We ran vdW-DF-cx on V2PdN (space group P6_3/mmc) (on the lattice of Ti2PdN) and found that its D(E) averaged from about 0.2 eV below to about 0.2 eV above EF is 0.720 states/eV per atom.
When ordered Mg0.4Cd0.6S (space group R-3m) is calculated with HSE06 hybrid DFT, the calculated VBM–CBM gap is 1.81 eV.